DFT results

RbLi2SbBr6 (R-3) (+0.8% biaxial strain in the (0001) plane) was studied in HSE06, where its calculated E_gap equals 3.68 eV.
VInO2 (R-3m, rhombohedral) was studied in HISS, where its magnetic moment per atom equals 0.50 μ_B/atom.
Ti2AlO (P6_3/mmc, hexagonal) was studied in PBEsol, where its DOS within ~0.2 eV of E_F equals 0.592 states/eV per atom, its Voigt–Reuss–Hill shear modulus equals 95.08 GPa, its E_Hill equals 239.2 GPa, its elastic stiffness c11 equals 272.4 GPa, its elastic stiffness c12 equals 80.63 GPa and its elastic stiffness c13 equals 124.2 GPa.
In5Al2P4As3 (R3m) was studied in HISS, where its calculated minimum direct band gap equals 1.784 eV.
ScTiRuFe (F-43m) was studied in AM05, where its atomic volume equals 14.2 Å^3/atom.
Within evGW@r2SCAN, Ba2Mg4Se5S (C2, monoclinic) is found to have a calculated E_gap of 3.26 eV.
AgCr4NiTe8 (F-43m, cubic) was studied in PET-OMat-S (machine-learned potential) (remark: without LO-TO splitting), where its ω_max(Γ) equals 234 cm⁻¹.
CaZn2AlSi (Imm2, orthorhombic) was studied in optB86b-vdW, where its enthalpy of formation equals -0.35 eV/atom.
CuNb2Sb3 (P-4m2, tetragonal) was studied in PET-OMat-S (machine-learned potential), where its atomic volume equals 20.1 Å^3/atom.
Within HSE06, Ba2ZrFeO6 (Fm-3m, cubic) is found to have a magnetic moment per atom of 0.40 μ_B/atom.
Within HSE06, BSi2As (I-42d) (+1.5% biaxial strain in the (001) plane) is found to have a relative change in the (001) interplanar spacing of -0.976 %.
Within PBEsol, KBrF2 (P6_3/mmc, hexagonal) is found to have an electron effective mass m* of 1.05 m_e.
BaAg2SnS2Se2 (C2, monoclinic) (-1% biaxial strain in the (001) plane) was studied in DD-PBE0, where its calculated E_gap equals 1.18 eV.
1T-tantalum(IV) sulfide (P-3m1, trigonal) (+2.4% uniaxial strain along [11-20]) was studied in HSE06+D3(BJ), where its DOS within ~0.2 eV of E_F equals 0.431 states/eV per atom, its Fermi-surface average of v_F equals 6.137 10⁵ m/s, its strain energy E_s equals 6.067 meV per atom and its uniaxial stress σ (positive in tension) equals 4.439 GPa.
MgZnSSe (P-4m2, tetragonal) (+2% biaxial strain in the (001) plane) was studied in r²SCAN, where its cell length a equals 4.081 Å, its c equals 11.07 Å, its crystallographic density D_x equals 3.616 g/cm3, its average nearest-neighbor distance ⟨d_NN⟩ equals 2.438 Å, its minimum distance from Se to its nearest neighbors equals 2.468 Å and its maximum distance from Se to its first-shell neighbors equals 2.555 Å.
Within r²SCAN, TiAgF6 (P-1) (+0.5% biaxial strain in the (001) plane) is found to have a softest optical mode frequency at q = 0 (negative if unstable) of 89.84 cm⁻¹.